Q: What does MACE-MPA-0 (machine-learned potential) give for K<sub>2</sub>PdTe<sub>2</sub> (potassium palladium telluride) (space group No. 36)?
A: The formation energy is -0.81 eV per atom.

Q: What does HSE06 hybrid DFT give for K<sub>5</sub>AgAs<sub>2</sub> (potassium silver arsenide) (space group No. 166)?
A: The formation energy is -0.40 eV per atom.

Q: What does r2SCAN meta-GGA give for Pt<sub>5</sub>Ge (platinum germanide) (space group No. 65) (remark: doubtful: it includes the strain energy of another functional's geometry)?
A: The formation energy is -0.12 eV per atom.

Q: What does r2SCAN meta-GGA give for VNbTi<sub>2</sub>O<sub>8</sub>F<sub>2</sub> (space group No. 8)?
A: The formation energy is -3.07 eV per atom.

Q: What does r2SCAN meta-GGA give for Zr<sub>3</sub>Fe<sub>2</sub>Cu intermetallic (space group No. 123)?
A: The formation energy is -0.04 eV per atom.

Q: What does DFT-LDA give for Mn<sub>2</sub>C (manganese carbide) (space group No. 140) (remark: doubtful: it includes the strain energy of another functional's geometry)?
A: The formation energy is 0.22 eV per atom.

Q: What does RPA@r2SCAN give for As<sub>2</sub>S<sub>2</sub>Te (space group No. 160) (remark: doubtful: it includes the strain energy of another functional's geometry)?
A: The formation energy is -0.09 eV per atom.

Q: What does DFT (PBEsol) give for TaRh<sub>2</sub> intermetallic (space group No. 65)?
A: The formation energy is -0.60 eV per atom.

Task: estimate the SCAN result for CoTiCl<sub>6</sub> (cobalt titanium chloride) (space group No. 148) (remark: doubtful: it includes the strain energy of another functional's geometry).
Answer: formation energy -1.49 eV per atom

Task: estimate the DFT (PBEsol) result for CdMgH<sub>4</sub>F<sub>8</sub> (space group No. 22).
Answer: formation energy -2.15 eV per atom

Q: What does PBEsol+D3(BJ) give for Hg<sub>6</sub>S<sub>3</sub>Se<sub>2</sub>Te (space group No. 160) (remark: doubtful: it includes the strain energy of another functional's geometry)?
A: The formation energy is -0.22 eV per atom.

Q: What does PET-OMat-S (machine-learned potential) give for Fe<sub>4</sub>Sr<sub>2</sub>GeP<sub>3</sub> (space group No. 38)?
A: The formation energy is -0.69 eV per atom.

Task: estimate the MACE-MPA-0+D3(BJ) (machine-learned potential) result for Zn<sub>2</sub>Pb<sub>4</sub>N<sub>2</sub>AsP (space group No. 6) (remark: doubtful: it relaxed to a cell whose proportions differ from the given one's by over 8%).
Answer: formation energy 0.19 eV per atom

Q: What does HSE06 hybrid DFT give for InAl<sub>7</sub>As<sub>8</sub> (indium aluminum arsenide) (space group No. 25) (remark: doubtful: it includes the strain energy of another functional's geometry)?
A: The formation energy is -0.60 eV per atom.

Task: estimate the SCAN result for Cs<sub>3</sub>RbI<sub>4</sub> (cesium rubidium iodide) (space group No. 229).
Answer: formation energy -1.86 eV per atom

Task: estimate the PBEsol+D3(BJ) result for Ga4TeSe2S (space group P3m1) (remark: doubtful: it includes the strain energy of another functional's geometry).
Answer: formation energy -0.50 eV per atom

Q: What does HSE06 hybrid DFT give for BaTiH<sub>4</sub> (barium titanium hydride) (space group No. 166)?
A: The formation energy is -0.23 eV per atom.

Q: What does SevenNet-l3i5 (machine-learned potential) give for CoNiSi (cobalt nickel silicide) (space group No. 194)?
A: The formation energy is -0.48 eV per atom.

Q: What does PET-OMat-S (machine-learned potential) give for Ni<sub>2</sub>Pd<sub>2</sub>Ag<sub>4</sub>Fe<sub>11</sub>Mn (space group No. 107)?
A: The formation energy is 0.17 eV per atom.

Task: estimate the MS0 result for Sc<sub>2</sub>Rh<sub>4</sub>Cu<sub>2</sub>B (scandium rhodium copper boride) (space group No. 139) (remark: doubtful: it includes the strain energy of another functional's geometry).
Answer: formation energy -0.70 eV per atom

Task: estimate the DFT (PBEsol) result for MgSc3Cu2 (space group P4/mmm).
Answer: formation energy -0.19 eV per atom

Q: What does HSE06 hybrid DFT give for Mo<sub>4</sub>Co<sub>2</sub>NiPt intermetallic (space group No. 25) (remark: doubtful: it includes the strain energy of another functional's geometry)?
A: The formation energy is 0.20 eV per atom.

Task: estimate the SOGGA11 result for Zr<sub>2</sub>FeIn<sub>3</sub> intermetallic (space group No. 194) (remark: not the ground state).
Answer: formation energy -0.10 eV per atom

Q: What does DFT-LDA give for VSn<sub>2</sub>Se<sub>5</sub>Te (space group No. 156) (remark: doubtful: it includes the strain energy of another functional's geometry)?
A: The formation energy is -0.33 eV per atom.